Calculated properties

When NbVN₂ (#44) is calculated with SevenNet-l3i5 (machine-learned potential), the bulk modulus is 271 GPa. We ran HISS on ZnCdAl₂Ga₂O₈ (#12) and found that its bulk modulus is 216 GPa. We ran GGA-PBEsol on VCrIr3Mn3 (P-6m2) and found that its bulk modulus is 323 GPa. We ran PET-MAD-S 1.6 (machine-learned potential) on Ga₆AlBi₇ (#160) and found that its bulk modulus is 43 GPa. When Cd2Sn2As2PSb (C2) is calculated with GGA-PBEsol, the bulk modulus is 53 GPa. When Co₂NiCdN (#123) is calculated with GGA-PBEsol, the bulk modulus is 206 GPa. We ran GGA-PBEsol on ScZrTi₂P₂ (#107) and found that its bulk modulus is 143 GPa. We ran r²SCAN on CoIn₂ (#140) (remark: doubtful) and found that its bulk modulus is 101 GPa. We ran DFT-LDA on barium fluorozirconate (#225) and found that its bulk modulus is 52 GPa. When Y₂Sb (#129) is calculated with SevenNet-l3i5 (machine-learned potential), the bulk modulus is 66 GPa. When Ag₆Al (#12) is calculated with GFN1-xTB (tight binding) (remark: doubtful: it relaxed to a cell whose proportions differ from the given one's by over 8%), the bulk modulus is 95 GPa. We ran GGA-PBEsol on CdSiSb₂ (#122) and found that its bulk modulus is 51 GPa. We ran MACE-MPA-0 (machine-learned potential) on NiCr₂SnO₆ (#146) and found that its bulk modulus is 193 GPa. We ran HSE on Ir₂InGe (#123) and found that its bulk modulus is 216 GPa. We ran EAM (force field) on Ni2CuAl (P4/mmm) (remark: doubtful: it relaxed to a cell whose proportions differ from the given one's by over 8%) and found that its bulk modulus is 65 GPa. When TiAu₂Cu (#99) is calculated with SevenNet-l3i5 (machine-learned potential), the bulk modulus is 131 GPa. We ran HSE06+D3(BJ) on AuN₂Te (#2) and found that its bulk modulus is 11 GPa. We ran GGA-PBEsol on Ca4MgTe4S (Immm) and found that its bulk modulus is 45 GPa. When HfIrGa (#216) is calculated with GGA-PBEsol, the bulk modulus is 158 GPa. When GeGaSbSe (#156) is calculated with rev-vdW-DF2, the bulk modulus is 30 GPa. When perovskite-type Sc₃BIn is calculated with PET-OMAD-S (machine-learned potential), the bulk modulus is 75 GPa. We ran GGA-PBEsol on Cs₃KBeBi₂ (#160) and found that its bulk modulus is 11 GPa. When Cu₃GaS₄ (#121) is calculated with MACE-MPA-0 (machine-learned potential), the bulk modulus is 73 GPa. We ran MACE-MPA-0+D3(BJ) (machine-learned potential) on Sb₄Te₄SeS (#10) and found that its bulk modulus is 32 GPa.